a free-standing (101) film of 5 cation layers cut from tetragonal (P42/nmc) ZrO2, indexed on a 3.6 × 3.6 × 5.2 Å cell, with 2 × (O replaced by 2 F) on each face per 45 Å² cell by r2SCAN+rVV10 (remark: not checked against measurements) → surface energy (mean of both faces, relative to the crystal and free HF and H2O at 0 K) -0.14 J/m², energy relative to the bulk monoclinic (P21/c) phase and free HF and H2O at 0 K 22.1 meV per cation, energy of the crystal that it was cut from relative to the bulk monoclinic (P21/c) phase 60.9 meV per cation, energy change from the bare film (per O replaced by 2 F, taking up HF and giving off H2O, negative if favorable) -2.267 eV, magnitude of the difference between its faces' vacuum levels 0.00 eV, change in ionisation energy from the bare film (from the bulk band edge, mean of both faces) 1.52 eV
a free-standing (101) film of 5 cation layers cut from tetragonal (P42/nmc) HfO2, indexed on a 3.6 × 3.6 × 5.2 Å cell, with 3 H2O taken up on each face per 45 Å² cell by one-shot HSE06 on r2SCAN+rVV10 orbitals and geometries (remark: the same calculation in r2SCAN+rVV10 missed its lab check; it may have no barrier to the lower form; only metastable) → surface energy (mean of both faces, relative to the crystal and free H2O at 0 K) -0.03 J/m², energy change from the bare film (per H2O taken up, negative if favorable) -1.142 eV
(0001)-cut slab of B4 (wurtzite, P63mc) AlN with 4 cationic layers and vacuum on both sides, 2×2 cell, adsorbates: OH⁻ (positive face) and H⁺ (negative face), coverage 3 per 33 Å² on each face by r2SCAN on r2SCAN+rVV10 geometries (remark: not checked against measurements) → surface energy (mean of both faces, relative to the crystal and free H2O at 0 K) -0.18 J/m², energy relative to the bulk wurtzite (P63mc) phase and free H2O at 0 K -45.9 meV per cation
a free-standing (112) film of 6 cation layers cut from anatase (I41/amd) TiO2, with 1 HCl taken up on each face per 29 Å² cell by PBEsol on r2SCAN+rVV10 geometries (remark: not checked against measurements) → surface energy (mean of both faces, relative to the crystal and free HCl at 0 K) 0.27 J/m², energy change from the bare film (per HCl taken up, negative if favorable) -1.112 eV
NiSi2, (331) surface, fluorite structure, unreconstructed, terrace ending in a whole Si-Ni-Si layer, vicinal to (111), lowest-energy edge termination in PBEsol at midway chemical potentials, whose least coordinated atom is Ni with 6 neighbours, stoichiometric by RPBE on rescaled PBEsol geometries (remark: not checked against measurements) → surface energy 0.99 J/m²
isolated slab with 6 metal-atom layers built from bulk ferroelectric Pca21 Hf0.5Zr0.5O2 in the (001) orientation, polar axis c, Hf and Zr in alternate planes, at +1.5% biaxial strain, with 1 × (OH⁻ added on the positive face and H⁺ added on the negative face) per 27 Å² cell by one-shot HSE06 on r2SCAN+rVV10 orbitals and geometries (remark: not checked against measurements) → surface energy (mean of both faces, relative to the equally strained crystal and free H2O at 0 K) 1.20 J/m², energy relative to the bulk monoclinic (P21/c) phase without strain and free H2O at 0 K 428.3 meV per cation, energy of the equally strained crystal that it was cut from relative to the bulk monoclinic (P21/c) phase without strain 88.9 meV per cation
WAl5 (P6322), (10-11) surface, outer planes as cut: Al/W/Al/W at depths of 0.0/0.3/0.6/0.9 Å by optB88-vdW//rev-vdW-DF2 (remark: not checked against measurements) → surface energy (at mid-range chemical potentials) 2.38 J/m²
NiSi (Pnma, no. 62), (001) surface, outer planes as cut: Ni/Si/Si/Ni at depths of 0.0/0.6/1.5/2.1 Å, axes: 5.2 × 3.4 × 5.6 Å by optB88-vdW//rev-vdW-DF2 (remark: not checked against measurements) → surface energy 2.40 J/m²
5-cation-layer free-standing (001) slab of α-PbO2-structured GeO2 (Pbcn), pristine surface, indexed using lattice parameters 4.3, 5.3 and 4.8 Å by r2SCAN+rVV10 (remark: not checked against measurements) → surface energy (mean of both faces) 1.71 J/m², energy relative to the bulk rutile (P42/mnm) phase 589.8 meV per cation, energy of the crystal that it was cut from relative to the bulk rutile (P42/mnm) phase 99.7 meV per cation, magnitude of the difference between its faces' vacuum levels 0.00 eV
(100) slab in vacuum with 4 cation layers cleaved from bulk rock-salt GaN (space group Fm-3m), without adsorbed species by one-shot HSE06 on r2SCAN+rVV10 orbitals and geometries (remark: not checked against measurements) → surface energy (mean of both faces) 1.02 J/m², energy relative to the bulk wurtzite (P63mc) phase 1255.9 meV per cation, energy of the crystal that it was cut from relative to the bulk wurtzite (P63mc) phase 971.7 meV per cation
WSi2, (2 1 -3) face, C11b structure, unreconstructed, vicinal to (110) by DFT-PBEsol (remark: not checked against measurements) → surface energy 2.81 J/m²
CoSi2, (110) surface, fluorite structure, unreconstructed, vicinal to (111), terraces terminated by a complete Si-Co-Si trilayer, second most stable edge termination in PBEsol at mid-range chemical potentials, lowest-coordinated atom 3-fold Si, Si excess of 1 per period relative to bulk plus terraces by RPBE on rescaled PBEsol geometries (remark: not checked against measurements) → surface energy (chemical potentials midway between the pure elements' limits) 2.13 J/m²
ScSi (Cmcm, no. 63), (110) surface, outer planes as cut: Si/Sc/Sc/Si at depths of 0.0/1.0/2.1/3.1 Å, axes: 4.0 × 9.9 × 3.7 Å by r2SCAN+rVV10//rev-vdW-DF2 (remark: not checked against measurements) → surface energy 2.53 J/m²
(210) slab in vacuum with 9 cation layers cleaved from bulk rock-salt MgO (space group Fm-3m), without adsorbed species by one-shot HSE06 on r2SCAN+rVV10 orbitals and geometries (remark: not checked against measurements) → surface energy (mean of both faces) 1.74 J/m², energy relative to the bulk rock salt (Fm-3m) phase 472.3 meV per cation
a free-standing (11-20) film of 6 cation layers cut from α (corundum, R-3c) Al2O3, indexed on a 4.8 × 4.8 × 13.0 Å cell, with 1 H2O taken up on each face per 36 Å² cell by r2SCAN on r2SCAN+rVV10 geometries (remark: the same calculation in r2SCAN+rVV10 missed its lab check) → surface energy (mean of both faces, relative to the crystal and free H2O at 0 K) 1.23 J/m², energy change from the bare film (per H2O taken up, negative if favorable) -2.362 eV
PdAl (P2_13, no. 198), (110) surface, outer planes as cut: Pd/Pd/AlPd/Al at depths of 0.0/0.3/1.0/1.7 Å by RPBE//rev-vdW-DF2 (remark: not checked against measurements) → surface energy (at mid-range chemical potentials) 1.62 J/m²
HfSi (Pnma), (001) surface, outer planes as cut: Hf/Si/Si/Hf at depths of 0.0/0.1/1.2/1.3 Å, axes: 6.9 × 3.8 × 5.2 Å by RPBE//rev-vdW-DF2 (remark: not checked against measurements) → surface energy 1.71 J/m²
Al3Ta (I4/mmm), (101) surface, outer planes as cut: Al/Al/Al/Ta at depths of 0.0/0.9/1.8/2.6 Å, axes: 3.8 × 3.8 × 8.6 Å by optB88-vdW//rev-vdW-DF2 (remark: not checked against measurements) → surface energy (at mid-range chemical potentials) 1.61 J/m²
Cu (Fm-3m), (701) surface, unreconstructed, vicinal to (100) by r2SCAN+rVV10 on rescaled PBEsol geometries (remark: not checked against measurements) → surface energy 2.09 J/m² [observed: Cu (Fm-3m): mean surface energy = 1.67 J/m² (solid-vapour, used for boundary data at 1065 C)]